First-principles data

DFT-r2SCAN predicts that RuSn2HfBa4O12 [R-3m] (remark: doubtful) has a mean electron mass of 4.56 m_e. MACE-MPA-0 (machine-learned potential) predicts that GaMnHfC [P-6m2] has an elastic constant C44 of 88.31 GPa, a Poisson's ratio (Hill average) of 0.257, a longitudinal speed of sound in a polycrystal of 4.669 km/s, a transverse speed of sound in a polycrystal of 2.670 km/s and an elastic Debye temperature of 370.2 K. PBEsol+DMFT gives AuCuCo6 [P2/m] a largest lasting moment of a d shell in the paramagnet of 1.161 μB, a largest instantaneous moment of a d shell of 1.723 μB and a mass enhancement of the quasiparticles of 3.100. DFT-PBEsol gives AlCu6Ge [P4/mmm] (at the lattice parameters of Cu6InGe) a density of states within about 0.2 eV of the Fermi level of 0.315 states/eV per atom. PET-OMat-S (machine-learned potential) gives Ni9ZnSi2 [P4/mmm] a volume of 10.9 Å³/atom. PBEsol+SOC predicts that Ni4Pt [I4/mmm] (magnetic moments reversed on every other (100) plane) (remark: doubtful: a label or description may not fit the structure that was computed) has a density of states within about 0.4 eV of the Fermi level of 1.827 states/eV per atom, a largest spin moment on one atom of 0.533 μB, a largest orbital moment on one atom, in size of 0.064 μB and an energy relative to the ferromagnetic start of 21.84 meV per Ni atom. DFT-PBEsol predicts that Ti2Ta2CoAl7 [Imm2] (-1% biaxial strain in the (001) plane) has a net moment of 0.04 μB/atom. DFT-PBEsol predicts that Zr2CdN [Cmcm] (on the lattice of Zr2ZnN) has a bulk modulus of 207 GPa.